Simulation summary

[PBEsol] Te (Pm-3m), external pressure of 6 GPa: DOS within ~0.2 eV of EF = 0.495 states/eV per atom, mean carrier speed at the Fermi energy = 17.11 10⁵ m/s
[PBEsol] YSbS (P4/nmm): bulk modulus B = 81 GPa
[rVV10] C10H14O4Pt (P-1), external pressure of 4 GPa (remark: without LO-TO splitting): top zone-centre optical mode = 3151 cm-1
[GW (G0W0 from r2SCAN)] Sr2Al2Se5 (Ima2): calculated smallest direct gap = 1.392 eV
[PBEsol] Sn2Si4C3Ge3 (Pmm2): cell volume per atom = 17 Å3/atom
[PET-OMat-S (machine-learned potential)] Ru7Ni3 (P-6m2): elastic stiffness constant C44 = 106.7 GPa, Poisson's ratio from the Hill-averaged bulk and shear moduli = 0.289, longitudinal sound velocity vl (polycrystalline) = 6.156 km/s, polycrystalline shear wave velocity = 3.353 km/s, ΘD (elastic) = 473.1 K
[GLLB-SC] α-CF4, external pressure of 1 GPa: calculated VBM–CBM gap = 16.1 eV
[HSEsol] Au5PbGe (P4/mmm): DOS within ~0.2 eV of EF = 0.270 states/eV per atom, G_VRH = 10.01 GPa, modulus of elasticity (Hill average) = 29.17 GPa, elastic stiffness constant C11 = 128.1 GPa, elastic stiffness constant C12 = 98.41 GPa, elastic stiffness constant C13 = 102.8 GPa